We ran PBEsol on EuMg2AgSi (I4mm) and found that its heat of formation is -0.35 eV/atom. When Li3AgLu4S8 (P-3m1) is calculated with LDA, the heat of formation is -1.80 eV/atom. When FeNi3 (P6_3/mmc) is calculated with r2SCAN-L, the heat of formation is -0.07 eV/atom. When NiCN2 (P63/mmc) is calculated with PBEsol, the heat of formation is 0.23 eV/atom. We ran LDA on Cr2As (Fm-3m) (remark: not the ground state; doubtful: it includes the strain energy of another functional's geometry) and found that its heat of formation is 0.42 eV/atom. We ran r2SCAN+rVV10 on AlNiLa2O6 (R-3) and found that its heat of formation is -3.08 eV/atom. We ran PET-OMat-S (machine-learned potential) on Al6CuCo (P-6m2) and found that its heat of formation is -0.17 eV/atom. We ran optB88-vdW on SnPb3Se4 (R-3m) (remark: doubtful: it includes the strain energy of another functional's geometry) and found that its heat of formation is -0.62 eV/atom.